Calculated properties

* otherwise H-terminated Si(110), band of the rock of SiH2 bonded to Ge and Si (mixed with the rock of SiH3 bonded to Si; one mode per cell) at the reacting site after the step Si2H6(g) → Si2H5* + H* (at two bonded surface atoms (bare Ge and bare Ge)), 1.3 nm² supercell: DFT (PBEsol) (remark: the product may have lower forms; less sure, as it couples to atoms that were held) vibrational frequency in the harmonic approximation 305 cm^-1
* a-SiO2 surface at a coverage of 4.1 OH/nm², band of the Si-O stretch of O bonded to Mo and Si (mixed with the symmetric Mo-O stretch of O bonded to Mo and Si; one mode per cell) at the reacting site after the step O-H* + O-MoCl4* → (O)2MoCl3* + HCl (earlier: MoCl5 binds at O-H and loses Cl as HCl), 1.5 nm² supercell: rev-vdW-DF2 (remark: such values missed their lab check in r2SCAN+rVV10; one small patch, and a learned potential made the glass; the product may have lower forms) vibrational frequency in the harmonic approximation 1020 cm^-1
* beta-Si3N4, C-Ti pair (CSi–TiSi), charge 0, Cs symmetry, local vibrational mode: the highest of 2, in a phonon gap: PBEsol at r2SCAN's lattice (remark: its lab check passed, but had no case like this; may lie within the host's longitudinal optical band) vibrational frequency in the harmonic approximation 750 cm^-1
* monoclinic HfO2 in P2_1/c, Zr-H pair (Zr_Hf–H_i), charge -1, C1 symmetry, local vibrational mode: the 2nd highest of 3: HSE06 at r2SCAN's lattice vibrational frequency in the harmonic approximation 1402 cm^-1
* 4H-SiC in P63mc, C on Si's site next to Ge on Si's site, 4H polytype, charge 0, Cs symmetry, local vibrational mode: the highest of 4, mostly of atoms other than the defect's C, in a phonon gap: DFT (r2SCAN) (remark: its lab check passed, but had no case like this) vibrational frequency in the harmonic approximation 715 cm^-1
* wurtzite GaN in P6_3mc, B-F pair (BGa–FN), charge +2, Cs symmetry, local vibrational mode: the 3rd highest of 9, mostly of atoms other than the defect's B and F: RPBE at r2SCAN's lattice vibrational frequency in the harmonic approximation 812 cm^-1